Computed values

formula & space group & functional & remark & magnetic moment [Bohr magnetons per atom] \\
\hline
BeCrO₄ & I-4 & PBEsol & - & 0.0 \\
ordered Cd₀.₅Zn₀.₅Cl₂ & I-4 & r²SCAN+rVV10 & - & 0.0 \\
Mn₂NaSbTe & I4₁md & r²SCAN+rVV10 & - & 0.0 \\
As₂Gd₃NaS₂ & R-3m & r²SCAN+rVV10 & the magnetic order is undecided & 0.0 \\
CoFeKS₂ & I-4m2 & r2SCAN & - & 1.2 \\
BiCuFe₂PbSe₆ & Cm & r2SCAN & - & 0.0 \\
F₆H₂NaO₆P₃ & C2/c & r²SCAN+rVV10 & - & 0.0 \\
AgCl₆Tc & C2/c & r²SCAN+rVV10 & - & 0.2 \\
Be₂CrF₆ & P-1 & r²SCAN+U & - & 0.0 \\
As₂InK₂Na & Ibam & PBE & - & 0.0 \\
Cd₄MgTb & F-43m & PBE & 4f moments left out & 0.0 \\
GdAu2 & Pnma & r2SCAN & - & 2.5 \\